{"compound": "triclinic Ca3Cu8Ga3", "space_group": "P-1, #2", "system": "neutral antisite Cu on the Ga sublattice (4-fold site), 28-site supercell", "method": "r2SCAN", "average nearest-neighbor outward relaxation at the defect site [angstrom]": -0.022, "greatest distance moved by any host atom [angstrom]": 0.072}
{"compound": "rhombohedral LaLuO3", "space_group": "R-3, #148", "system": "neutral La vacancy, 30-site supercell", "method": "r2SCAN", "average nearest-neighbor outward relaxation at the defect site [angstrom]": 0.375, "greatest distance moved by any host atom [angstrom]": 0.552}
{"compound": "hexagonal Zr3MnAl3Si2", "space_group": "P-62m, #189", "system": "neutral antisite Mn on the Si sublattice, 27-site supercell", "method": "r2SCAN", "average nearest-neighbor outward relaxation at the defect site [angstrom]": -0.089, "greatest distance moved by any host atom [angstrom]": 0.128}
{"compound": "Nb2VSi2", "space_group": "P4/mbm", "system": "neutral Si vacancy, 30-atom cell", "method": "r2SCAN", "average nearest-neighbor outward relaxation at the defect site [angstrom]": -0.032, "greatest distance moved by any host atom [angstrom]": 0.158}